Calculated properties

Compound	Space group	Theory	Result
W2O2Te3Se4Cl8	Cc	r²SCAN+U+rVV10	Pugh's ratio B/G 1.77; longitudinal wave velocity 2.82 km/s; shear wave velocity 1.60 km/s; average sound velocity 1.78 km/s; ΘD 179 K; minimum lattice contribution to the thermal conductivity 0.38 W/m-K
Y5Co5Al	Cmcm	r2SCAN	volume 20.0 A^3/atom
TaGa2Al	I-4m2	r2SCAN	minimum Ga–Al interatomic distance 2.68 Å; minimum Ta–Ga interatomic distance 2.68 Å
CsMgGaBr4	P21/m	r²SCAN+rVV10	hole effective mass along the a axis 0.44 m0; effective hole mass parallel to b 6.2 m0; effective hole mass along the ab-plane normal 8.1 m0